compound & symmetry & case & functional & minimum optical phonon frequency ω_min at the Γ point (imaginary modes negative) [cm-1] \\
\hline
Sr3CaBr8 & I4/mmm & +3% uniaxial strain along [001] & HSE & -31.17 \\